Q: What does HSE06 ΔSCF on r2SCAN+rVV10 geometries give for a surface Zn atom (bonded to 3 O; 1.3 Å below the adsorbate-free surface's top heavy atom) beside reacted AlEt3 (split into C4H10Al (on O) and C2H5 (on Zn)) on hydroxylated wurtzite ZnO(0001) (5.6 bridging OH/nm²) (surface coverage 0.92 nm⁻²) (remark: its lab check passed, but had no case like this; the slab has an unscreened polarization field; the slab's own field lowers the top's lines by roughly 0.2 eV against the substrate's; other products may be lower)?
A: The XPS chemical shift of Zn 2p3/2 from the substrate component is 0.49 eV.